Calculated properties

- Si(111), with one H on each top Si atom, then modified (added HF: 5.2 per nm²), recoil ejection of H from the surface, kick along the outward normal to the H atom, which has 1 H-Si bond to the surface and lies 1.44 Å below the highest atom, 1.15 nm² cell at 0 K: r²SCAN length of its H-Si bond to the surface (before the kick) 1.48 Å, Bader charge of the kicked H (before the kick) -0.60 e